vertically stacked bilayer of PtSSe over PtSe2 (PtSSe ordered Se-Pt-S from below) at the midway point between AbC AbC and AbC BcA stacking, sites labeled bottom to top, uppercase for anions and lowercase for cations, strained to the same lattice parameter by r²SCAN+rVV10 (remark: not checked against measurements) -> ΔE_stack vs. AbC AbC 22.92 meV per unit cell, vdW gap d_vdW (atomic plane to atomic plane) 3.229 angstrom, electrostatic potential of the top vacuum region relative to the bottom one -712.1 mV
bilayer of SnSSe (S-Sn-Se from the bottom) in AbC CaB stacking, anion positions in capital letters, lowest atomic plane first by HSE06-D3(BJ) on r²SCAN+rVV10 geometries (remark: not checked against measurements; sensitive to the layer spacing, which this method didn't relax) -> ΔE_stack vs. AbC AbC 126.51 meV per unit cell
a parallel bilayer of MgBr2 midway between AbC AbC and AbC BcA stacking, sites lettered from the bottom, anions in capitals by r²SCAN+rVV10 (remark: not checked against measurements) -> ΔE_stack vs. AbC AbC 11.22 meV per unit cell, vdW gap d_vdW (atomic plane to atomic plane) 3.413 angstrom
bilayer of BiTeCl (Te-Bi-Cl from the bottom) in AbC BcA stacking, anion positions in capital letters, lowest atomic plane first by LDA (remark: not checked against measurements) -> ΔE_stack vs. AbC AbC 6.29 meV per unit cell, vdW gap d_vdW (atomic plane to atomic plane) 2.869 angstrom, electrostatic potential of the top vacuum region relative to the bottom one -1636.1 mV, interlayer shear phonon frequency with the layers treated as rigid 13.5 cm-1, rigid-layer breathing mode frequency 25.0 cm-1
a parallel bilayer of CdI2-type CaCl2 in AbC BcA stacking, sites lettered from the bottom, anions in capitals by LDA (remark: not checked against measurements) -> ΔE_stack vs. AbC AbC -14.96 meV per unit cell, vdW gap d_vdW (atomic plane to atomic plane) 2.731 angstrom, interlayer shear phonon frequency with the layers treated as rigid 26.9 cm-1, rigid-layer breathing mode frequency 43.3 cm-1
a parallel bilayer of CdI2-type CaBr2 in AbC BcA stacking, sites lettered from the bottom, anions in capitals by optB86b-vdW (remark: not checked against measurements; sensitive to the choice of valence shells) -> ΔE_stack vs. AbC AbC -0.69 meV per unit cell, vdW gap d_vdW (atomic plane to atomic plane) 3.143 angstrom
a bilayer of HfSSe (Se-Hf-S from the bottom) on HfSe2 in AbC CaB stacking, sites lettered from the bottom, anions in capitals, strained to a common lattice by rev-vdW-DF2 (remark: not checked against measurements; sensitive to the choice of valence shells) -> ΔE_stack vs. AbC AbC 86.27 meV per unit cell, vdW gap d_vdW (atomic plane to atomic plane) 3.633 angstrom
parallel bilayer ZnI2 (CdI2 prototype) in the laterally shifted AbC BcA stacking, anion positions in capital letters, lowest atomic plane first by r²SCAN+rVV10 (remark: not checked against measurements) -> ΔE_stack vs. AbC AbC 3.03 meV per unit cell